Simulation summary

hydroxylated α-cristobalite SiO₂(101) (4.9 OH/nm², single silanols), etch step (*O)SiF2(CH3) + HF(g) + NH3(g) → *OH + NH3(g) + SiF3(CH3)(g) (HF breaking the last Si-O back bond, with NH3 as the proton's relay), periodic slab with a lateral area of 1.63 nm²; HSE06-D3(BJ)//r2SCAN+rVV10; theoretical E_g of the thin slab before reaction, surface states included 7.76 eV; slab HOMO energy vs. vacuum before the reaction step -9.05 eV; energy of the lowest unoccupied state of the initial slab, referenced to vacuum -1.29 eV; theoretical post-step slab gap (thin slab, incl. surface states, free of gaseous products) 7.57 eV; E_HOMO − E_vac of the slab (after the step, any gaseous product desorbed) -9.02 eV; vacuum-aligned lowest unoccupied level of the product slab, free of gaseous products -1.44 eV
(111) face of bare rhodium, ordered monolayer of the amine C12H27N (R-NH2 → RNH2*, R = dodecyl); optB88-vdW on rev-vdW-DF2 geometries (remark: not checked against measurements; a small difference, which magnifies errors); ΔE_rxn per additional molecule for a coverage change from 4.02 to 4.60 nm⁻² (exothermic if negative) -1.3 eV; ΔE_rxn per additional molecule for a coverage change from 4.60 to 5.36 nm⁻² (exothermic if negative) -1.7 eV
a-HfO₂ functionalized with OH at 6.7 groups/nm², F atom (in C5HF6O2; bonded to C; one of 6 alike) of reacted hexafluoroacetylacetone (enol) (split into C5HF6O2 (on Hf) and H (on O)), areal coverage of 0.84 per square nanometer; HSE06 ΔSCF on r2SCAN+rVV10 geometries (remark: not checked against measurements; one small patch, and a learned potential made the glass; other products may be lower); core-level F 1s binding-energy shift relative to F bonded to C in gaseous Hhfac, a mean over 6 such atoms -1.72 eV
RhAl (rhodium aluminide) in Pm-3m, vacancy-assisted iron migration, replacing rhodium, with a rhodium-site vacancy as its partner; optB86b-vdW on r2SCAN geometries (remark: not checked against measurements); E_b(solute–vacancy), with E_b > 0 for attraction -0.08 eV
Si (Fd-3m) with Ti on 0.781% of the Si sites (3.9×10²⁰ cm⁻³), periodic array of neutral dopants, at the undoped r2SCAN lattice, no spin-orbit coupling; LAK on r2SCAN geometries (remark: not checked against measurements); no. of free carriers per dopant (host conduction or valence band) 0.00
the gas-phase dissociative electron attachment e⁻ + Zr(GeH3)(NMe2)3 → Zr(NMe2)3 + GeH3⁻; r2SCAN-D4//ωB97X-D3(BJ) (remark: not checked against measurements); 0 K thermochemical limit for the reaction 1.21 eV
AlAs (aluminum arsenide) in F-43m, carbon on the arsenic sublattice at the As-core 90° Shockley partial dislocation, Burgers vector 1/6⟨112⟩, line along ⟨110⟩, glide plane (111), core structure: glide set, with the double-period reconstruction, one defect per 16.1 Å of line; r2SCAN meta-GGA (remark: this method missed its lab check in Si; includes the potential of a charged line, which depends on the cell); defect–dislocation interaction energy, attraction counted as positive, Fermi energy 0.78 eV above the valence band edge 0.98 eV; defect–dislocation interaction energy, attraction counted as positive, Fermi energy 1.18 eV above the valence band edge 0.98 eV
ring-opening step cyclo[CCCHCH₂CHCCHCH]* -> CCHCH₂CHCCHCHC* on the Pt(111) surface; optB88-vdW//rev-vdW-DF2 (remark: the same calculation in rev-vdW-DF2 missed its lab check); transition-state energy relative to the adsorbed reactant 0.99 eV
Si–Si bond oxidation by H₂O₂ in water (Si(OH)₃-Si(GeH₃)₃ cluster model of SiGe), stepwise oxidative pathway, 1 M etchant, 3 added explicit waters; ωB97M-V/SMD//B3LYP-D4 (remark: this method missed its lab check); largest free energy barrier at 25 °C measured from the reactants or any preceding minimum 98.3 kJ/mol; log10 of the pseudo-first-order Eyring rate constant per bond in s⁻¹ at 25 °C and 1 mol/L etchant -4.4; dilute-limit log k at 25 °C (k = second-order Eyring rate constant per bond in M⁻¹ s⁻¹) -4.4
wurtzite zinc oxide, copper–silicon defect pair (Cu_Zn–Si_Zn), charge +2, C1 symmetry, local vibrational mode: the 3rd highest of 4, mainly a stretch of O-Si; RPBE at r2SCAN's lattice (remark: its lab check passed, but had no case like this); harmonic frequency 804 cm^-1
the aqueous cleavage of the Zr-O bond of Zr(OH)2F-OZr(OH)3 (a cluster model of ZrO2) by OH⁻, 3 further explicit waters, etchant at 1 mol/L, hydrolysis; ωB97M-V/C-PCM//B3LYP-D4 (remark: this method missed its lab check; the change with temperature is unreliable; the metal has fewer neighbors than in many solids, so may react far more easily than its film; the metal may hold too few waters; ωB97M-V's barriers on metals are below measured ones; forms with a further bridge, which can be much lower, were left out); log10 of the pseudo-first-order Eyring rate constant per bond in s⁻¹ at 80 °C and 1 mol/L etchant 4.0
wurtzite Zn0.67Mg0.33O with Be on 4.17% of the cation sites, stress-free, one quasi-random Zn30Mg16Be2O48 cell, uniform polarization reversal through the layered hexagonal structure; r2SCAN+rVV10; mean anion travel with respect to the cation sublattice 1.195 Å; effective charge per anion over the polarisation reversal path -2.00 e
amorphous indium gallium zinc oxide with an atomic ratio of In:Ga:Zn = 1:1:2, O atom (bonded to 1 In, 1 Ga and 1 Zn; to 2 In, 1 Ga and 1 Zn without the defect; 1.81 Å from the defect) at an O vacancy (charge +2; the missing O was bonded to 1 In, 1 Ga and 1 Zn; nearest metals In at 2.2 Å, Ga at 2.3 Å, Zn at 2.4 Å, Zn at 3.2 Å and Zn at 3.3 Å); r2SCAN meta-GGA (remark: such values missed their lab check; a learned potential made the glass); ¹⁷O quadrupolar coupling constant C_Q 4.42 MHz; η_Q 0.76
MFM capacitor at 0 V (ferroelectric: tetragonal P4mm PbTiO₃ (001), both electrodes: Pt (001)), 17-cation-plane film, PbO termination, fcc Pt strained to fit the film, abrupt single-domain, full Ba replacement of the outermost cations at the top interface, P away from the top interface, planes counted from the top interface, which P points away from; r2SCAN+rVV10 (remark: not checked against measurements); layer-projected DOS at the Fermi energy, cation layer 7 3.8e-07 per eV per cation; layer-projected DOS at the Fermi energy, cation layer 8 4e-07 per eV per cation; layer-projected DOS at the Fermi energy, cation layer 9 4.2e-07 per eV per cation; layer-projected DOS at the Fermi energy, cation layer 10 1.4e-06 per eV per cation; layer-projected DOS at the Fermi energy, cation layer 11 4.5e-06 per eV per cation; layer-projected DOS at the Fermi energy, cation layer 12 2.3e-05 per eV per cation
AuAl₂ (purple plague) in Fm-3m, unsupported 1.49-nm-thick nanosheet with (110) faces, made, 7-layer slab; r2SCAN meta-GGA; Fermi-level DOS per atom 0.338 states/(eV atom)
hydroxylated (1-102) surface of α-Al₂O₃ with OH coverages of 4.1 nm⁻² (terminal) and 4.1 nm⁻² (bridging), O atom (bonded to H and C, and to Al of the surface; donating an H bond to O) of intact adsorbed acetic acid, areal coverage of 0.82 per square nanometer; r2SCAN+rVV10 (remark: a bond of the surface opens); bond distance R(O–H) 1.00 Å; bond distance R(O–C) 1.51 Å; adsorbate–surface O–Al bond length 1.96 Å; H···A contact length of the donated hydrogen bond (A = O) 1.65 Å; vertical distance above the highest heavy atom of the adsorbate-free surface -0.1 Å